DFT results

formula & space group & case & method & remark & result \\
\hline
La2SbS & Imma & - & MACE-MPA-0 (machine-learned potential) & - & Voigt–Reuss–Hill shear modulus 33.83 GPa; Young's modulus E in the Hill approximation 85.67 GPa; Poisson's ratio (Voigt–Reuss–Hill average) 0.266; longitudinal acoustic velocity (polycrystalline average) 4.236 km/s; speed of sound (shear waves, polycrystal) 2.391 km/s; elastic Debye temperature θ_D 254.0 K \\
OsNb3 & P4/mmm & - & RPA@PBEsol & doubtful: it includes the strain energy of another functional's geometry & ΔH_f -0.26 eV atom⁻¹ \\
AlCr2V3 & P4/mmm & - & PET-OMat-S (machine-learned potential) & without LO-TO splitting & maximum zone-center phonon frequency (no LO-TO splitting) 344 cm^-1 \\
Al5P4Sb & R3m & - & PET-OMat-S (machine-learned potential) & without LO-TO splitting & maximum zone-center phonon frequency (no LO-TO splitting) 443 cm^-1 \\
IrTlS2 & P63/mmc & keeping the CsIrS2 lattice & SCAN & - & theoretical E_g 0.00 eV \\
GaCuSc2O5 & P3m1 & - & MS-B86bl & doubtful: it includes the strain energy of another functional's geometry & ΔH_f -2.14 eV atom⁻¹ \\
Rh5Mn & Cmmm & - & DFT (LDA) & - & density of states within about 0.2 eV of the Fermi energy 1.208 states/eV per atom; degree of spin polarisation around E_F 22.69 %; largest local spin magnetic moment μ_spin 2.780 Bohr magnetons \\
Sn4SiGe3 & Pmm2 & - & DFT (r2SCAN) & - & density of states within about 0.2 eV of the Fermi energy 0.067 states/eV per atom \\
Co3Ir3WTa & Amm2 & pressure: 10 GPa & PBEsol+DMFT & - & theoretical E_g 0.00 eV \\
MgCoIrSn & F-43m & - & revTPSS & - & density of states within about 0.2 eV of the Fermi energy 0.425 states/eV per atom; average band velocity magnitude at E_F 5.143 10⁵ m/s; degree of spin polarisation around E_F 42.67 %; largest local spin magnetic moment μ_spin 0.670 Bohr magnetons \\
orthorhombic Ta3N5 & - & +1.5% uniaxial deformation along [100] & DFT (r2SCAN) & - & hole eff. mass (directional harmonic avg.) 0.570 m_e; elastic strain energy 2.435 meV per atom; uniaxial tensile stress (negative in compression) 4.224 GPa \\
Sc2YAlN4 & Cmm2 & - & DFT (PBEsol) & doubtful: it relaxed to a cell whose proportions differ from the given one's by over 8% & conduction-band effective mass 0.24 m_e \\
Al4Zn3LiCa2 & P-4m2 & - & MACE-MPA-0 (machine-learned potential) & without LO-TO splitting & maximum zone-center phonon frequency (no LO-TO splitting) 378 cm^-1 \\
In4BNP4 & R3m & -2.4% uniaxial strain along [0001] & DFT (r2SCAN) & - & mean strain normal to the load axis 0.698 % \\
SrTiPb2O6 & F-43m & - & hybrid DFT (HSE06) & - & theoretical E_g 3.41 eV \\
C2Cl4N3P & Cmcm & pressure: 1.5 GPa & r2SCAN+rVV10 & - & cell volume per atom 17.5 Å³ per atom \\